Task: estimate the rev-vdW-DF2 result for the dissociation of adsorbed HI into adsorbed H and I on Ir(111) with 2.9 preadsorbed PF3 per nm² (1.03 nm² cell) (remark: not checked against measurements).
Answer: reaction energy at infinite separation of the adsorbed species -1.64 eV

Q: What does HSE06 on r²SCAN geometries give for an O atom (bonded to 1 Ga and 3 Zn; 2.75 Å from the defect) at interstitial H (charge +1; as a hydroxyl; nearest metals Zn at 2.4 Å, Zn at 2.4 Å, Zn at 2.5 Å, In at 2.8 Å and Ga at 2.8 Å) in amorphous In-Ga-Zn oxide (In:Ga:Zn = 1:3:6) (remark: such values missed their lab check; a learned potential made the glass; includes a lasting rearrangement of the glass)?
A: The ¹⁷O quadrupole coupling constant (C_Q) is -2.00 MHz.

Task: estimate the rev-vdW-DF2 result for an ordered monolayer of the thiol C11H24S (R-SH → RS* + ½ H2, R = undecyl) on pristine (111) facet of Al (remark: this kind of calculation missed its lab check).
Answer: most stable coverage by energy per molecule (among 3.63, 4.15 and 4.84) 3.63 molecules/nm²

Q: What does r²SCAN on HSE06 geometries give for the hydrogen-yttrium pair (H_i–Y_Hf) in HZO (HfZrO4) (space group Pc) (polar orthorhombic phase, Hf and Zr in alternate (001) planes, charge -1, spin 1/2, about C1 symmetry, nucleus: Zr with 7 O at 2.10 to 2.30 Å and 1 H at 2.57 Å, with the most spin) (remark: not checked against measurements; this charge is never the stable one)?
A: The quadrupole interaction constant eQV_zz/h for zirconium-91 is 30.3 MHz.